DFT results

an independent-particle absorption spectrum (PBE, shifted to HSE06's gap) gives monoclinic Pm2O3 (gap: HSE06, wavelength: 589, thickness: 500) a V_d of 39.7. r2SCAN+rVV10 predicts that NaAgCl4 in P-1 has a ΔH_f of -1.0 eV per atom. DFT-r2SCAN predicts that Mn2Co4SbAs in P4/mmm has a density of 8.96 g/cm³, an energy relative to the most stable decomposition products of 40 meV/atom, a cohesive energy (E_coh) of 4.01 eV per atom and a total DOS at the Fermi energy of 0.22 per eV per atom. DFT-r2SCAN gives CaNp2B6 in Cmmm a ΔH_f of -0.4 eV per atom. DFT-r2SCAN gives Lu2Co15Ni2 in R-3m a maximum local moment m_max of 1.90 Bohr magnetons, a saturation magnetic polarisation J_s of 1.32 T, an abs(P(E_F)) of 65 % and an energy gain of the FM state over the most stable alternative spin configuration of 138 meV per magnetic atom. r2SCAN+rVV10 predicts that TiAsSe in P4/nmm has a bulk elastic modulus of 109 GPa. DFT-PBE predicts that ScNiSi in F-43m has a total magnetic moment per atom of 0.0 μB per atom. DFT-PBEsol gives SmSbTe in P4/nmm (remark: 4f moments left out) a total magnetic moment per atom of 0.0 μB per atom. DFT-r2SCAN predicts that Lu2ZrO5 in C2/m has a density of 8.33 g/cm³, an energy relative to the most stable decomposition products of 155 meV/atom and a cohesive energy (E_coh) of 7.24 eV per atom. r2SCAN+rVV10 gives CdF2 in P-3m1 a ΔH_f of -2.4 eV per atom. When CdF2 (Fm-3m) is measured, the formation enthalpy is -700.4 kJ/mol, or -2.42 eV/atom (298 K, fluorine bomb calorimetry). DFT-r2SCAN gives LaMnC in P4/nmm (remark: the magnetic order is undecided) a maximum local moment m_max of 1.80 Bohr magnetons, a saturation magnetic polarisation J_s of 0.38 T, an abs(P(E_F)) of 28 % and an energy gain of the FM state over the most stable alternative spin configuration of 2 meV per magnetic atom. DFT-r2SCAN predicts that Lu3TaO7 in C2221 has a ΔH_f of -3.7 eV per atom. DFT-r2SCAN gives KCuVS3 in Cmcm a maximum local moment m_max of 1.42 Bohr magnetons, a saturation magnetic polarisation J_s of 0.11 T, an abs(P(E_F)) of 75 % and an energy gain of the FM state over the most stable alternative spin configuration of 2 meV per magnetic atom. DFT-PBE predicts that CoCl2 in Pa-3 has a density of 3.89 g/cm³, an energy relative to the most stable decomposition products of 179 meV/atom and a cohesive energy (E_coh) of 3.06 eV per atom. Experiment gives CoCl2 (R-3m) a cohesive energy of 3.47 eV per atom. Experiment gives CoCl2 (hexagonal, R-3m) a density of 3.36 g/cm³ (298 K). DFT-PBE gives VRh2Zn in Fm-3m a ΔH_f of -0.4 eV per atom. DFT-PBE gives SnS in Immm a density of 4.94 g/cm³, an energy relative to the most stable decomposition products of 200 meV/atom, a cohesive energy (E_coh) of 3.37 eV per atom and a total DOS at the Fermi energy of 0.35 per eV per atom. Measurements on SnS (Pnma) find a cohesive energy of 682 kJ/mol, or 3.53 eV per atom (heats of formation). Measurements on SnS (herzenbergite, Pnma) find a density of 5.22 g/cm³.